At the r2SCAN level, the (001) surface of Ge-containing Si at −3% strain and a relative Sb chemical potential of −0.07 eV shows a surface energy (E_surf) of 0.410 J/m2, a surface-clearing potential of -0.987 eV, a margin to a phase boundary of 0.92 eV and a ΔE_seg of -0.0563 eV.
According to r2SCAN, the (001) surface of Ge-containing Si at −1% strain and a relative Br chemical potential of −0.45 eV has a surface energy (E_surf) of 0.799 J/m2, a mean surface stress of 0.00871 N/m, a margin to a phase boundary of 0.59 eV and a ΔE_seg of -0.0400 eV.
At the r²SCAN level, the (001) surface of Si-containing Ge at +0.5% strain and a relative I chemical potential of −0.28 eV shows a surface energy (E_surf) of 0.587 J/m2, a margin to a phase boundary of 0.41 eV and a ΔE_seg of -0.0917 eV.